First-principles data

With AM05, we obtain for a (11-20) slab of MgHg2ZnS4 in R3m, no. 160 (10.1 Å film) an ionization energy of 5.73 eV.
With DFT-HSE06, we obtain for the (11-20) surface of FeCN2 in P63/mmc (7.6 Å film) (remark: not the ground state) an ionization energy of 5.22 eV.
Calculations on a (110) slab of Ba4SbBr5 in C2/m, no. 12 (14.2 Å film) with DFT (LDA) yield an ionization energy of 4.16 eV.
With DFT-HSE06, we obtain for a (110) slab of Ga2SnTe in I-42d, no. 122 (6.5 Å film) an ionization energy of 4.70 eV.
With DFT-PBEsol, we obtain for a (010) slab of ordered Sn0.25Si0.75 in Imm2, no. 44 (6.6 Å film, hydrogen-capped) an ionization energy of 4.43 eV.
Calculations on a (100) slab of Li2BaSiTe4 in I-42m, no. 121 (11.2 Å film) with DFT-PBEsol yield an ionization energy of 5.49 eV.
With HSEsol, we obtain for a (010)-oriented slab of ordered Ga0.5Al0.5N (about 8 Å thick) an ionization energy of 5.37 eV.
Calculations on the (100) surface of SrTe2 in I4/mcm (6.9 Å film) with DFT-HSE06 yield an ionization energy of 5.67 eV.
With rev-vdW-DF2, we obtain for a 2D sheet of WMo2S4Te2 in Cm, no. 8 (1 layer) an ionization energy of 5.32 eV.
With HISS, we obtain for a 2D sheet of VNICl3 in P-1, no. 2 (2 layers) an ionization energy of 7.73 eV.
Calculations on a (110) slab of BaMgGe in P2_13, no. 198 (15.3 Å film) with vdW-DF-C09 yield an ionization energy of 1.88 eV.
Calculations on a tellurium atom occupying a selenium lattice site (site 1 of 7) in a sheet of In2Ga6Se7S (1 in 14) with HISS+SOC yield an ionization energy of 6.50 eV.
With HSE06@PBE, we obtain for a sheet of 2H-MoSSe in P63mc (3 layers) (remark: doubtful) an ionization energy of 6.02 eV.
With HISS, we obtain for a (010) slab of ordered LiBr0.5I0.5 in Cm, no. 8 (6.5 Å film) an ionization energy of 7.52 eV.
Calculations on a (10-10) slab of Pb6STe5 in P-3m1, no. 164 (7.8 Å film) with DFT-PBEsol yield an ionization energy of 4.66 eV.
Calculations on a (11-20) slab of CaAg2S2 in P-3m1, no. 164 (6.2 Å film) with r2SCAN+SOC yield an ionization energy of 4.91 eV.
Calculations on a (110) slab of MgVO3 in Cmcm, no. 63 (4.7 Å film) with N12-SX yield an ionization energy of 5.64 eV.
Calculations on a (110) slab of K4AgCl5 in I4, no. 79 (13.5 Å film) with PBEsol+D3(BJ) yield an ionization energy of 4.17 eV.
With HSE06+D3, we obtain for a sheet of SnPt2O6 in C2/m (1 layer) an ionization energy of 8.29 eV.
With DFT-r2SCAN, we obtain for a sheet of Mg2SeI2 an ionization energy of 6.48 eV.
With r2SCAN+D3(BJ), we obtain for a 2D sheet of Bi2Sb4S4Te5 in Cm, no. 8 (1 layer) an ionization energy of 5.29 eV.
With SOGGA, we obtain for a (11-20) slab of CaSn2Te3 in P-3m1, no. 164 (6.7 Å film) an ionization energy of 4.20 eV.
With optB88-vdW, we obtain for a (101) slab of BaPbCl4 in P4/mmm, no. 123 (16.3 Å film) an ionization energy of 6.93 eV.
With DFT-HSE06, we obtain for a (100) slab of RbCuO2 in Cmcm, no. 63 (4.9 Å film) an ionization energy of 4.19 eV.